First-principles data

Sn2Zn2Se3Te [P4mm] was studied in PET-OMAD-S (machine-learned potential), where its minimum optical phonon frequency ω_min at the Γ point (imaginary modes negative) equals -95.19 cm-1.
NiSb2Se6 [C2/m] was studied in rVV10, where its minimum optical phonon frequency ω_min at the Γ point (imaginary modes negative) equals -157.4 cm-1.
RhSrRbF6 [F-43m] was studied in PET-MAD-S 1.6 (machine-learned potential), where its minimum optical phonon frequency ω_min at the Γ point (imaginary modes negative) equals -92.38 cm-1.
C2H8FN4O4P [Cc] (at a pressure of 3 GPa) was studied in r2SCAN+D3(BJ), where its minimum optical phonon frequency ω_min at the Γ point (imaginary modes negative) equals 36.95 cm-1.